First-principles data

Crystal, Case, Theory, Remark, E_vac − E_CBM [eV]
AlGa2Sb3S9, sheet, HSE, doubtful, 4.76